Simulation summary

TiN in Fm-3m (in tension along [110], other stresses relaxed) was studied in r2SCAN, where its separation of the titanium–nitrogen neighbours most extended by the load at 12.5% applied tensile strain equals 2.223 Å.

Within HSE06 (partly with r2SCAN force constants) + T-matrix, C-site Te in 3C-SiC in F-43m (in the q = +2 charge state) (remark: not checked against measurements; the defect's scattering is probably a little low; a weak resonance can come from the cell's size) is found to have a phonon frequency at the scattering resonance of 4.1 THz.

Within r2SCAN, molybdenum interstitial in amorphous Si2N2O (q = +1 e, averaged over the simulation cells) (remark: a learned potential made the glass; the guest binds to a flaw of the glass in some cells) is found to have a q_Bader(Mo) at the starting point of migration of 1.44 e, a M_tot at the migration IS of 2.3 Bohr magnetons, a distance between Mo and the closest neighboring atom in the initial configuration for migration of 1.92 Å and a deformation energy of the glass, initial site of the hop of 5.50 eV.

CO2 on Si(111) whose top Si atoms each carry one CH3 (coverage 0.87 per nm², reacted: C2H3O2 (with CH3 from the surface, on Si)) was studied in rev-vdW-DF2//r2SCAN+rVV10 (remark: not checked against measurements; other products may be lower), where its reactive adsorption energy from the gas (negative if exothermic) equals -0.53 eV.

Zr-site Ge neighboring an interstitial F atom in monoclinic ZrO2 in P2_1/c (charge -1, on the O site with 3 Zr at 2.05 to 2.16 Å, atom: Ge with 5 O at 1.81 to 2.28 Å, part of the defect) was studied in PBEsol ΔSCF on r2SCAN geometries (remark: such values missed their lab check), where its Ge 2p core-level shift with respect to Ge_Zr in the 0 charge state equals 0.15 eV.

Within PBEsol ΔSCF on r2SCAN geometries, a Ti atom (bonded to 6 N at 1.87 to 2.42 Å and 1 O at 2.10 Å; bonded to the added N; 0.3 Å outside the electrode's outer plane) at interstitial N (1.7 Å into the monoclinic HfO2(010) from the electrode's outer plane) in a stack of stack of HfO2 (monoclinic, (010) orientation) between TiN(001) electrodes with its oxygen content raised by 3.7 atoms/nm² (remark: atoms' shifts narrowly missed their lab check; one small model of the interface; includes a wider rearrangement of the stack) is found to have a Ti 2p core-level shift relative to the same atom in the defect-free structure of 0.09 eV, a Ti 2p initial-state shift referenced to the same atom without the defect of -0.18 eV and a core-hole screening contribution to the Ti 2p shift with respect to the same atom in the absence of the defect of 0.27 eV.

splitting of chemisorbed WF2 into adsorbed WF and a fluorine adatom on Si-terminated WSi2(112) with the tetragonal structure was studied in rev-vdW-DF2 (remark: this method puts whole depositions too far uphill), where its reaction energy with each species adsorbed separately equals -1.30 eV.

Within r2SCAN, an O atom (bonded to 1 In, 1 Ga and 2 Zn at 1.89 to 2.24 Å) in a-In–Ga–Zn–O with cation ratio In:Ga:Zn = 1:3:2 (melt-quench model no. 3, without defects) (remark: such values missed their lab check; a learned potential made the glass) is found to have a ¹⁷O quadrupolar coupling constant C_Q of -2.36 MHz and a quadrupolar asymmetry parameter ηQ of 0.57.